Positive charge carriers (holes) in spinel zinc aluminum selenide was studied in HSE06 with spin–orbit coupling, where its highest power factor over relaxation time (300 K) equals 38 ×10¹⁰ W/(m K² s), its highest power factor over relaxation time (600 K) equals 63 ×10¹⁰ W/(m K² s) and its highest power factor over relaxation time (900 K) equals 76 ×10¹⁰ W/(m K² s).

Positive charge carriers (holes) in PtK$_2$Te$_2$ in #71 was studied in r2SCAN with spin–orbit coupling (remark: The undoped crystal's own electrons and holes change the coefficient by 10 μV/K or more up to 10¹⁹ per cm³ at 900 K, and the second set's often at heavier doping and lower temperature too. Those values, of which some even have their sign reversed, hang on the gap, and on giving electrons and holes the same relaxation time. r2SCAN usually makes a gap too narrow. HSE06 gives these bands a gap of 1.39 eV), where its highest power factor over relaxation time (300 K) equals 34 ×10¹⁰ W/(m K² s), its highest power factor over relaxation time (600 K) equals 62 ×10¹⁰ W/(m K² s) and its highest power factor over relaxation time (900 K) equals 75 ×10¹⁰ W/(m K² s).

Positive charge carriers (holes) in SbTeI (antimony telluroiodide) in #12 was studied in HSE06 with spin–orbit coupling, where its highest power factor over relaxation time (300 K) equals 6.6 ×10¹⁰ W/(m K² s), its highest power factor over relaxation time (600 K) equals 21 ×10¹⁰ W/(m K² s) and its highest power factor over relaxation time (900 K) equals 40 ×10¹⁰ W/(m K² s).

HfLa$_2$O$_5$ in #62 (temp. 300 K) was studied in DFT-r2SCAN, where its cubic forces at classical thermal displacements percent of harmonic equals 15, its four phonon percent of heat carrying phonons scattering equals 18 and its tunnelling percent of conductivity equals 29.

Holes in YAlO3 in R-3c was studied in r2SCAN with spin–orbit coupling, where its Seebeck coefficient at 900 K (doping 1e+18 per cm³) equals 821 μV/K, its Seebeck coefficient at 900 K (doping 1e+19 per cm³) equals 623 μV/K, its Seebeck coefficient at 900 K (doping 1e+20 per cm³) equals 426 μV/K and its Seebeck coefficient at 900 K (doping 1e+21 per cm³) equals 244 μV/K.

NbCrSe$_4$S in #11 (temp. 300 K) was studied in r2SCAN+rVV10, where its median speed (heat carriers along the worst direction) equals 1.1 km/s and its median lifetime (heat carriers along the worst direction) equals 50 ps.

Within HSE06 with spin–orbit coupling, hole transport in C2H4AgN5O5 in #9 (remark: The holes are so heavy that they may hop rather than move in bands, which the calculation assumes) is found to have a Seebeck coefficient at 300 K (doping 1e+18 per cm³) of 727 μV/K, a Seebeck coefficient at 300 K (doping 1e+19 per cm³) of 528 μV/K, a Seebeck coefficient at 300 K (doping 1e+20 per cm³) of 333 μV/K and a Seebeck coefficient at 300 K (doping 1e+21 per cm³) of 152 μV/K.

MgCaSrSbAs in #36 (temp. 300 K) was studied in r2SCAN+rVV10, where its lattice thermal conductivity (a) equals 2.8 W/(m K), its lattice thermal conductivity (b) equals 1.9 W/(m K) and its lattice thermal conductivity (c) equals 2.3 W/(m K).